Computed values

DFT-r2SCAN predicts that the recoil ejection of Ni from the surface of NiO(100) surface without adsorbates (T = 0 K, cell area A = 1.38 nm², outward recoil ⊥ surface, Ni bound to 5 substrate O atoms, height −0.01 Å relative to the topmost atom) has a mean nickel-oxygen bond length to the surface before the kick of 2.07 Å, a Bader charge on the kicked Ni atom before the kick of 1.21 e and a mean partial charge from Bader analysis on the oxygen attached to it before momentum transfer of -1.21 e.